h-BN, complex formed by boron-site silicon and antisite boron on the nitrogen sublattice, lattice parameters fixed at measured values, defect charge 0, total spin 1/2, approximate point group Cs by r²SCAN on HSE06 geometries => spin population summed over all B atoms 0.65 electrons, spin population summed over all N atoms 0.24 electrons, spin population summed over all Si atoms 0.11 electrons